Formula & Space group & Theory & Remark & Enthalpy of mixing ΔH$_{mix}$ from the Cm end members In$_{6}$Se$_{5}$S and In$_{6}$Te$_{5}$S [meV per atom] \\
\hline
In$_{6}$SSe$_{3}$Te$_{2}$ & Cm, No. 8 & r2SCAN & doubtful: it includes the strain energy of another functional's geometry & 8.775 \\